First-principles data

We ran MS-B86bl on Ca4InSnGe4 (P4/m) and found that its calculated energy band gap is 0.00 eV.

When rhombohedral ZnBi2MnO6 (R3) is calculated with TASK, the largest local spin magnetic moment μ_spin is 3.067 μB.

We ran r²SCAN on monoclinic Ba3Ag4Sn2 (C2/m) and found that its bulk modulus is 38 GPa.

We ran r²SCAN on BaScAuTe3 (P21/m) and found that its formation energy from the elements is -1.33 eV atom⁻¹.

We ran HSE on a (100) slab of tetragonal RhCu3 (I4/mmm) (d_slab = 7.3 Å) (remark: doubtful: it includes the strain energy of another functional's geometry) and found that its E_surf is 1.65 J m-2.

When FeCo2Pt (P4mm) is calculated with PBEsol+DMFT, the maximum PM-phase persistent d-shell moment is 2.251 μB and the largest equal-time local magnetic moment of any d shell is 2.629 μB.

When monoclinic La8Sb3As2S3 (C2/m) is calculated with LDA, the electronic density of states near the Fermi level (within about 0.4 eV) is 0.375 states/eV per atom.

We ran r²SCAN on neutral antisite Cu on the Ni sublattice in hexagonal Ni2Cu7 (P-62m) (27-atom host supercell) and found that its mean radial shift ⟨Δr⟩ of the defect's first neighbours (negative if inward) is 0.011 Å and its maximum host-atom displacement is 0.013 Å.

We ran GGA-PBEsol on a Hf substitutional on Sb in rhombohedral BaSb2B2O7 (R32) (on 1 of 8 sublattice sites) (remark: doubtful: the moment doesn't fit the electron count, so bands are partly filled on this k-mesh) and found that its calculated largest gap near E_F is 2.279 eV and its calculated energy of the lowest unoccupied state relative to the highest occupied state is 0.000 eV.

When a (100) slab of tetragonal LaPtInGa2 (P4/nmm) (d_slab = 8.8 Å) is calculated with r²SCAN, the electronic density of states near the Fermi level (within about 0.2 eV) is 0.567 states/eV per atom.

We ran GGA-PBEsol on a neutral Pd vacancy in Pd2Au8Al (P-1) (33-atom cell, from the pure elements) and found that its formation enthalpy is 1.00 eV.

We ran GGA-PBEsol on a (110) slab of tetragonal MgTiTa (P4/nmm) (d_slab = 4.6 Å) and found that its E_surf is 1.75 J m-2.